First-principles data

According to r2SCAN, Zr3BN5 in P21/m, no. 11 has a computed electronic band gap of 1.76 eV.

According to r²SCAN+U, Cu2Zn2MnSnO6 in Pm, no. 6 has a computed electronic band gap of 0.44 eV.

According to HSE06, CaMn2As2 in I4/mmm has a computed electronic band gap of 0.71 eV.

According to r2SCAN, Cs2AgSb in Cmcm has a computed electronic band gap of 1.45 eV.

According to r2SCAN, PdSi3 in Pmc21, no. 26 (no spin) has a computed electronic band gap of 0.00 eV.

At the HSE06 level, CsFeMoO5 in P3121 shows a computed electronic band gap of 4.24 eV.

At the HSE06 level, Cs7LiGe8 in Pa-3, no. 205 shows a computed electronic band gap of 1.71 eV.

At the HSE06 level, CaLaYPo4 in Cm shows a computed electronic band gap of 1.32 eV.

According to HSE06, Zn2Ta2O7 in P-1, no. 2 has a computed electronic band gap of 4.92 eV.

At the HSE06 level, α-Mn2GeO4 shows a computed electronic band gap of 2.85 eV.

At the HSE06 level, CsPbBSe3 in P63/mmc shows a computed electronic band gap of 0.97 eV.

At the r²SCAN+rVV10 level, Sr2TiSiO6 in P212121, no. 19 shows a computed electronic band gap of 3.54 eV.

At the r²SCAN+rVV10 level, Ge2MoO7 in I212121 shows a computed electronic band gap of 3.00 eV.

According to r2SCAN, Mg2Al2O5 in P2/m, no. 10 has a computed electronic band gap of 5.66 eV.

At the r2SCAN level, LiBe3BO5 in Pmn21, no. 31 shows a computed electronic band gap of 8.43 eV.

At the HSE06 level, CuBe2GaS4 in I-4, no. 82 shows a computed electronic band gap of 3.38 eV.